Computed values

- H2 adsorbed on bare Si(100), with buckled dimers (p(2×2)), coverage 0.85 per nm², intact: r2SCAN+rVV10 deformation energy of the surface 0.00 eV, deformation energy of the adsorbate 0.00 eV, interaction energy of the deformed adsorbate and surface -0.06 eV, nonlocal dispersion term of the adsorption energy -0.03 eV, zero-point energy change on adsorption 0.03 eV, highest harmonic wavenumber of the adsorbate 4368 cm-1
- atomic H adsorbed on chlorinated α-Al2O3(0001), with 5.1 terminal Cl and 5.1 bridging OH per nm², 0.73 adsorbates per nm²: r2SCAN+rVV10 deformation energy of the surface 0.11 eV, interaction energy of the deformed adsorbate and surface -0.33 eV, nonlocal dispersion term of the adsorption energy -0.05 eV, zero-point energy change on adsorption 0.11 eV, highest harmonic wavenumber of the adsorbate 877 cm-1
- SiCl4/Cl-covered GaN(0001), 3 Cl per 4 top Ga, 0.95 intact molecules per nm²: r2SCAN+rVV10 (remark: the slab has an unscreened polarization field; a bond of the surface opens) deformation energy of the surface 0.00 eV, deformation energy of the adsorbate 0.00 eV, interaction energy of the deformed adsorbate and surface -0.35 eV, nonlocal dispersion term of the adsorption energy -0.27 eV, zero-point energy change on adsorption 0.01 eV, highest harmonic wavenumber of the adsorbate 617 cm-1
- acetylacetone (enol) adsorbed on aminated monoclinic HfO2(001), with 3.8 bridging NH2 and 3.8 bridging OH per nm², coverage 0.95 per nm², intact: r2SCAN+rVV10 (remark: the surface is metastable, as it has a lower form; at best metastable, as a reacted form is lower in r2SCAN+rVV10) deformation energy of the surface 0.21 eV, deformation energy of the adsorbate 0.08 eV, interaction energy of the deformed adsorbate and surface -1.11 eV, nonlocal dispersion term of the adsorption energy -0.47 eV